{"compound": "PaAgO3", "space_group": "R-3c", "system": "(11-20) face", "method": "r2SCAN meta-GGA", "surface energy [J/m²]": 1.05}
{"compound": "Pd8Zn7BaF48", "space_group": "P-1", "method": "r2SCAN0", "calculated band gap [eV]": 5.13}
{"compound": "Zn24Be3S26", "space_group": "Cm", "method": "r2SCAN meta-GGA", "density [g/cm³]": 3.93, "energy above competing phases [meV/atom]": 66, "cohesive energy [eV/atom]": 3.26}
{"compound": "BeMgSiC2", "space_group": "P3m1", "system": "(11-20) face, against: water", "method": "HSE06, as a correction to r2SCAN+rVV10", "remark": "a learned potential puts a cut that couldn't be used 0.66 J/m² lower", "ionisation energy by HSE06 [eV]": 4.71, "electron affinity by HSE06 [eV]": 2.51}